water-induced Ge–O bond scission in aqueous Ge(OH)3-OGe(OH)3 (a molecular model of GeO2), pure water, 4 explicit water molecules added, via the associative pathway by ωB97M-V/SMD//B3LYP-D4 (remark: this method missed its lab check) → electronic energy of the reactant complex relative to the separated reactants -73.6 kJ/mol, electronic energy of the first transition state relative to the separated reactants (Ge-O forms) -52.4 kJ/mol, electronic energy of the first intermediate relative to the separated reactants (adduct) -56.6 kJ/mol, electronic energy of the second transition state relative to the separated reactants (H transfer) -36.9 kJ/mol, electronic energy of the second intermediate relative to the separated reactants (adduct) -37.3 kJ/mol, electronic energy of the third transition state relative to the separated reactants (H transfer) -29.6 kJ/mol
In-O bond breaking by aqueous HF/H3O⁺ etchant in the In(OH)2(H2O)-OSi(OH)3 cluster model of In silicate, 3 additional explicit water molecules, 1 M preassociated etchant, incoming ligand binds to the metal first by ωB97M-V/SMD//B3LYP-D4 (remark: this method missed its lab check; includes the metal's uptake of water; the metal may hold too few waters; forms with a further bridge, which can be much lower, were left out) → electronic energy of the reactant complex relative to the separated reactants -191.2 kJ/mol, electronic energy of the first transition state relative to the separated reactants (In-F forms) -174.8 kJ/mol, electronic energy of the first intermediate relative to the separated reactants (with the bond whole and a new group other than water on the metal) -200.3 kJ/mol, electronic energy of the second transition state relative to the separated reactants (2 H transfers) -159.4 kJ/mol, electronic energy of the second intermediate relative to the separated reactants (with the bond whole and a new group other than water on the metal) -177.8 kJ/mol, electronic energy of the third transition state relative to the separated reactants (In-O breaks) -156.1 kJ/mol
Si-C bond breaking by OH⁻ in the water-solvated Si(OH)3-CH3 cluster model of a low-permittivity organosilicate, no additional explicit H2O molecules, 1 mol/L etchant, associative route by ωB97M-V/SMD//B3LYP-D4 (remark: this method missed its lab check; with so few waters the separated reactants lie too high, so the etchant seems too reactive) → electronic energy of the reactant complex relative to the separated reactants -75.7 kJ/mol, electronic energy of the first transition state relative to the separated reactants (Si-O forms) -26.8 kJ/mol, electronic energy of the intermediate relative to the separated reactants (adduct) -56.8 kJ/mol, electronic energy of the second transition state relative to the separated reactants (Si-C breaks and H transfer) 36.6 kJ/mol, electronic energy of the product complex relative to the separated reactants -157.4 kJ/mol
aqueous cleavage of the Si-N bond of Si(OPO(OH)2)(OH)2-NHSiH3 (a cluster model of nitride in phosphoric acid) by H2F3⁻, 3 added explicit waters, c(etchant) = 1 mol/L, along the associative path by ωB97M-V/SMD//B3LYP-D4 (remark: this method missed its lab check) → electronic energy of the reactant complex relative to the separated reactants -82.4 kJ/mol, electronic energy of the first transition state relative to the separated reactants (Si-F forms and H transfer) -66.0 kJ/mol, electronic energy of the intermediate relative to the separated reactants (adduct) -138.8 kJ/mol, electronic energy of the second transition state relative to the separated reactants (Si-N breaks) -107.9 kJ/mol, electronic energy of the product complex relative to the separated reactants -163.0 kJ/mol